ordered Sc0.25Al0.75N (P-43m, cubic)
functional: hybrid DFT (HSE06)
bulk modulus B: 192 GPa